DFT results

When a surface Ru atom (bonded to 9 Ru, and to S of the adsorbate; level with the adsorbate-free surface's top heavy atom) beside reacted PhSH (split into C6H5S (on Ru) and H (on Ru)) on bare Ru(0001) surface (θ = 0.99 nm⁻²) is calculated with r2SCAN on r2SCAN+rVV10 geometries (remark: other products may be lower), the ground-state QTAIM charge of Ru is 0.04 e and the Bader charge of Ru with the core hole (hole charge included) is -0.25 e.